Compound	Case	Theory	Remark	Result
AbC BcA-stacked SnSSe/ZrSe2 heterobilayer with SnSSe on top, ordered Se-Sn-S from the bottom	bottom-up stacking notation, uppercase anions, strained into a commensurate 1×1 cell	optB86b-vdW	not checked against measurements	valence band maximum relative to the vacuum above -6.091 eV; conduction band minimum relative to the vacuum above -5.814 eV
restructured C54 TiSi2(001) with 7.7 O nm⁻² adsorbed on the initially bare surface	surface unit cell of 1.57 nm²	r2SCAN+rVV10	a rebuilt layer, which a real surface needn't reach; from a provisional projection	mean ICOHP of the intact back bonds to Si, Ti before the modification (surface Si bonded to 1 O of the added atoms) -3.07 eV; mean ICOHP of the intact back bonds to Si, Ti after the modification (surface Si bonded to 1 O of the added atoms) -2.26 eV
bare hexagonal La2O3(0001)	ordered monolayer of the amine C10H6F17N (R-NH2 → RNH2*, R = 1H,1H,2H,2H-perfluorodecyl), 2.99 molecules per nm², 2 per cell	rev-vdW-DF2	this kind of calculation missed its lab check; such tilts were far too large	mean tilt of the tails from the surface normal 42 degrees
5-coordinated surface site of GaF3 (01-12)	ligand transfer F* + Al(C2H5)3 → C2H5* + AlF(C2H5)2, which hands C2H5 to a top Ga atom (originally bonded to 5 F), surface unit cell of 2.01 nm²	ωB97M-V//r2SCAN+rVV10	r2SCAN+rVV10 missed its lab check on barriers; a lower path may exist; a more strongly bound state lies off this path	overall barrier (largest rise from any state to a later one, desorption included) 2.14 eV